| Compound | Symmetry | System | Functional | Result |
|---|---|---|---|---|
| NiMnSi2(100) slab | P21 | sites: 1 | RPA, on RPBE's structures | adsorption energy ΔE_ads of H at the random-phase approximation (RPA) level -0.21 eV; adsorption energy ΔE_ads of O at the random-phase approximation (RPA) level -0.49 eV; adsorption energy difference (H minus O) in the random phase approximation 0.28 eV |
| ScRuSn | I4/mmm | (001) surface, sites: 1 | RPA, on RPBE's structures | adsorption energy ΔE_ads of H at the random-phase approximation (RPA) level 0.34 eV; CO adsorption energy (RPA) -0.53 eV; RPA adsorption energy of H relative to that of CO 0.86 eV |
| AlFe(101) slab | P4/mmm | sites: 1 | RPA, on RPBE's structures | adsorption energy ΔE_ads of H at the random-phase approximation (RPA) level -0.33 eV |
| Pd6Ca2Sb(001) slab | C2/m | - | RPA, on RPBE's structures | adsorption energy ΔE_ads of H at the random-phase approximation (RPA) level -0.66 eV |